First-principles data

ordered Ge$_{0.375}$Si$_{0.625}$ (R3m) was studied in SevenNet-0 (machine-learned potential), where its volume equals 21.5 Å³ per atom. Sc$_{4}$InAlN$_{6}$ (Cm) was studied in DFT-PBEsol, where its electron effective mass equals 0.39 electron masses.